Computed values

| Compound | Symmetry | Case | Functional | E$_{surf}$ [J m⁻²] |
|---|---|---|---|---|
| hexagonal Pd$_2$InTe | P$\bar{6}$m2 | (20$\bar{2}$1) facet | r2SCAN meta-GGA | 0.75 |